Calculated properties

According to r2SCAN meta-GGA, ZnAlON [Pmc21] has an average Zn vibrational frequency ω_av of 180 cm⁻¹, an average Al vibrational frequency ω_av of 446 cm⁻¹, an average O vibrational frequency ω_av of 472 cm⁻¹ and an average N vibrational frequency ω_av of 605 cm⁻¹.